Simulation summary

| formula | space group | case | functional | result |
|---|---|---|---|---|
| RbInSe | Cmcm | under uniaxial strain of +1% in the [010] direction | MACE-MPA-0 (machine-learned potential) | strain-induced change in total energy 0.320 meV atom⁻¹; applied uniaxial stress (σ > 0 for tension) 0.288 GPa |
| Cs2SeI4 | I4/mmm | (001) in-plane biaxial strain of -2.4% | optB88-vdW | strain-induced change in total energy 3.745 meV atom⁻¹; average in-plane stress (tensile positive) -0.514 GPa |
| In2Al2PAs3 | P3m1 | (10-10) in-plane biaxial strain of -1.2% | PET-MAD-S 1.6 (machine-learned potential) | strain-induced change in total energy 2.642 meV atom⁻¹; average in-plane stress (tensile positive) -1.488 GPa |
| Mg2AgInSe4 | I-42m | -1.5% biaxial strain in the (100) plane | DFT (r2SCAN) | strain-induced change in total energy 1.679 meV atom⁻¹; average in-plane stress (tensile positive) -0.668 GPa |